{"compound": "Bi4Ca3 (010)", "space_group": "Cmcm, orthorhombic", "method": "r²SCAN", "work function [eV]": 4.07}
{"compound": "La2O5Sr2", "space_group": "Cmce, orthorhombic", "method": "an independent-particle absorption spectrum (r2SCAN, shifted to HSE06's gap)", "threshold energy hν for an absorption coefficient of 1 per micron [eV]": 5.07, "IPA birefringence Δn(0) in the static limit": 0.033, "polarization anisotropy of the absorption onset [eV]": 0.55, "zero-frequency IPA refractive index n(0)": 2.00, "electronic contribution to the relative permittivity at the independent-particle level": 3.98, "absorption coefficient at 589 nm [per μm]": 0.00}
{"compound": "AuHf", "space_group": "P4/nmm, tetragonal", "method": "r²SCAN", "ΔE_f [eV per atom]": -0.58}
{"compound": "BaGeMg3N4", "space_group": "Cm, monoclinic", "method": "r2SCANh", "ΔE_f [eV per atom]": -0.80}